* CoPt2Ni9 (P-3m1), -0.5% biaxial strain in the (0001) plane: DFT-PBEsol lattice parameter a 5.013 Å, c 6.179 Å, mass density 12.07 g/cm3, average distance from each atom to its closest neighbor 2.478 Å, minimum first-shell distance around Co 2.467 Å, longest Co–X distance (X = first-shell neighbor) 2.506 Å
* tetragonal Nb-Mo-Al compound NbMoAl6 (P4/mmm, tetragonal), under uniaxial strain of -3% in the [001] direction: hybrid DFT (HSE06) N(E) within ~0.2 eV of E_F 0.312 states/eV per atom, E_strain 12.54 meV atom⁻¹, applied uniaxial stress (σ > 0 for tension) -8.462 GPa
* rhombohedral Ru-Ni compound Ru3Ni2 (R-3m, rhombohedral): DFT-PBEsol magnetic moment per atom 0.15 Bohr magnetons per atom
* trigonal In6AsN5 (P31m, trigonal): DFT-PBEsol volume per atom 17.1 Å³ per atom